TiMo₃Te₈ (space group P6̄m2, No. 187), neutral V_Te defect (site 1 of 4), cell size N_atoms = 36
functional: DFT-HSE06
density of states within about 0.4 eV of the Fermi level: 0.211 states/eV per atom

moissanite-6H (carborundum), Pd_Si defect (site 3 of 3), 1 out of 24
functional: DFT-HSE06
remark: doubtful: it includes the strain energy of another functional's geometry
substitution energy: 5.6 eV

InAsS₃, P_As defect in a sheet, 1 out of 4
functional: DFT-r2SCAN
ionization energy: 6.0 eV

RuZn₄ (space group I4/m, No. 87)
functional: HISS
density of states within about 0.4 eV of the Fermi level: 0.182 states/eV per atom

Pd₄Ni, slab cut parallel to the (001) plane, film thickness ~9 Å, {100}-oriented with respect to the parent cubic axes
functional: DFT-r2SCAN
work function: 5.1 eV

EuFeO₃(100) surface (space group Pnma, No. 62), 8.0 Å thick
functional: DFT-PBEsol
remark: not the ground state
net moment: 2.0 μB/atom

CuHfNS(112̄0) surface (space group R3̄m, No. 166), 7.2 Å thick
functional: DFT-PBEsol
surface energy: 1.2 J/m2

Hf2Zr2WC5 (space group R3m), Ti substituting for Hf (site 2 of 2), 16.7% Ti
functional: DFT-r2SCAN
lattice constant a: 3.242 Å
lattice constant c: 39.77 Å
mean distance from the doped site to its 6 nearest neighbours: 2.262 Å
change in volume per atom: -1.095 %

CrVO4-type indium orthophosphate (space group Cmcm, No. 63), Si_In defect, 1 out of 6
functional: DFT-r2SCAN
lattice constant a: 5.280 Å
lattice constant b: 7.968 Å
lattice constant c: 6.729 Å
mean distance from the doped site to its 6 nearest neighbours: 1.818 Å
change in volume per atom: -2.979 %

Ti₃Ta(100) surface (space group Imm2, No. 44), 7.0 Å thick
functional: SOGGA
remark: doubtful: it includes the strain energy of another functional's geometry
surface energy: 2.4 J/m2

Fe8Zn (space group I4/mmm), (100) surface, 8.4 Å film
functional: optPBE-vdW
work function: 4.2 eV

α-cristobalite germanium(IV) oxide(101) surface (space group P4₁2₁2, No. 92), 8.2 Å thick
functional: DFT-HSE06
surface energy: 0.6 J/m2

LiCN₄H₂O (space group P1̄, No. 2), freestanding sheet, 2-layer-thick film
functional: rVV10
remark: doubtful
hole mass (harmonic mean over directions): 7.678 m_e

TaMoS₂Te₂ (space group Pm, No. 6), freestanding sheet, 3-layer-thick film
functional: rVV10
density of states within about 0.2 eV of the Fermi level: 0.697 states/eV per atom

TiBiAl2O6 (space group R3), neutral Li interstitial, 40-atom cell
functional: DFT-PBEsol
density of states within about 0.4 eV of the Fermi level: 0.356 states/eV per atom
spin polarisation near the Fermi level: 84.04 %
net spin moment of the cell: 4.967 μB
largest spin moment on one atom: 0.818 μB

monoclinic ZrO2 (space group P21/c), V substituting for Zr, 1 in 8
functional: DFT-PBEsol
net spin moment of the cell: 1 μB

Li2BaGeO4 (space group I-42m), (100) surface, 10.8 Å film
functional: HISS+SOC
theoretical smallest direct gap: 5.308 eV

CoCu3Al6 (space group P3m1), (11-20) surface, 8.1 Å film
functional: r2SCAN+rVV10
theoretical band gap: 0.0 eV

Ba₅Al₆ (space group P6̄m2, No. 187)
functional: DFT-r2SCAN
lattice constant a: 6.054 Å
lattice constant c: 11.32 Å

In₄Ga₃As₂Sb₅ (space group P1, No. 1), neutral In_As defect (next to 4 Ga and 2 In), relative to the pure elements, supercell of 28 atoms
functional: DFT (LDA)
remark: doubtful: it includes the strain energy of another functional's geometry
defect formation energy: 0.1 eV

MgTiPd (space group P4/nmm), neutral Mg vacancy, 54-atom cell
functional: DFT-PBEsol
density of states within about 0.4 eV of the Fermi level: 0.581 states/eV per atom

Ta₃SiGe₅ (space group C2, No. 5)
functional: DFT-r2SCAN
mean distance from Si to its 14 nearest neighbours: 2.925 Å
mean distance from Ge to its 14 nearest neighbours: 2.933 Å

CsAgBr₂, slab cut parallel to the (100) plane, thickness ≈ 10 Å, Cu substituted for the outermost Ag
functional: HSEsol
electron affinity: 2.5 eV

InRhBr₆ (space group C2, No. 5), freestanding sheet, 2-layer-thick film
functional: vdW-DF-cx
electron affinity: 4.8 eV

Mo₄SSe₂Te₅ (space group Cm, No. 8)
functional: DFT-HSE06
theoretical widest gap near the Fermi level: 1.119 eV
theoretical gap between filled and empty levels: 1.119 eV

Nb₂CoNi₃ (space group P6₃/mmc, No. 194)
functional: DFT-PBEsol
transverse speed of sound in a polycrystal: 3.280 km/s
elastic Debye temperature: 471.2 K

CdI2-type SiS2 (space group P-3m1), Re substituting for Si, 1 in 24
functional: DFT-HSE06
theoretical widest gap near the Fermi level: 1.433 eV
theoretical gap between filled and empty levels: 1.433 eV
net spin moment of the cell: 3 μB
largest spin moment on one atom: 1.862 μB

Ca₂AsH(100) surface (space group P4/nmm, No. 129), 4.4 Å thick
functional: DFT-HSE06
ionization energy: 4.0 eV

Fe₄Ni₅(100) surface (space group I4/mmm, No. 139), 3.8 Å thick
functional: DFT-PBEsol
work function: 4.5 eV

GaAl₃Sb₄ (space group Pm, No. 6), In_Ga defect, 1 out of 4
functional: PET-OMat-S (machine-learned potential)
substitution energy: 0.1 eV

ScTlGeBr₆(112̄0) surface (space group P312, No. 149), 14.0 Å thick
functional: HISS+SOC
theoretical smallest direct gap: 4.086 eV

In₃GaAl₃N₇ (space group Cm, No. 8)
functional: DFT-r2SCAN
mean electron mass: 0.18 m_e